r2SCAN+D3(BJ)-ATM predicts that the (010) surface of ordered K0.6Na0.4I (space group Immm) (13.7 Å thick film) has a calculated smallest direct gap of 4.607 eV.
HSE06 hybrid DFT predicts that the (001) surface of TlAt (space group Fm-3m) (14.0 Å film) has a calculated smallest direct gap of 2.624 eV.
GW (G0W0@r2SCAN) gives the (001) surface of PbS2 (space group Pnnm) (10.9 Å thick film) a calculated smallest direct gap of 1.164 eV.
HISS gives a (11-20)-oriented film of TlYGeBr6 (~14 Å thick, indexed on the ordered crystal's axes) a calculated smallest direct gap of 4.375 eV.
r2SCAN+D3(BJ) gives a 2D form of ordered BiOCl0.5Br0.5 (space group P4mm) (2-layer) a calculated smallest direct gap of 3.306 eV.
HSEsol gives the (001) surface of WCa2O5 (space group C2) (10.7 Å thick film) a calculated smallest direct gap of 5.248 eV.
HISS predicts that the (110) surface of MgLiKO2 (space group C2/m) (9.5 Å thick film) has a calculated smallest direct gap of 3.881 eV.
r2SCAN+rVV10 gives the (110) surface of AgRbC2 (space group P4/mmm) (9.5 Å thick film) a calculated smallest direct gap of 2.739 eV.